When thermal ALD of TiSi2 on Si-terminated C49-TiSi2(021) (axes a < c < b) from Ti(N(CH3)2)3Cp, then SiCl4, then H2 (doses: 10 Pa for 2 s then 100 Pa for 10 s then 100 Pa for 10 s, with 5 s purges) is calculated with a mean-field microkinetic model on rev-vdW-DF2 (worse than guessing on published processes) (remark: this model missed its lab check; the model has no sink for the precursor's carbon, so any that stays limits growth; no growth of TiSi2, with solid TiN favoured; that may be false, as this functional puts deposition too far uphill), the net Si gain per ALD cycle at a substrate temperature of 100 °C is 0.00 atoms/nm², the net Ti gain per ALD cycle at a substrate temperature of 100 °C is 0.00 atoms/nm², the net Si gain per ALD cycle at a substrate temperature of 200 °C is 0.00 atoms/nm², the net Ti gain per ALD cycle at a substrate temperature of 200 °C is 0.00 atoms/nm², the net Si gain per ALD cycle at a substrate temperature of 300 °C is 0.00 atoms/nm² and the net Ti gain per ALD cycle at a substrate temperature of 300 °C is 0.00 atoms/nm².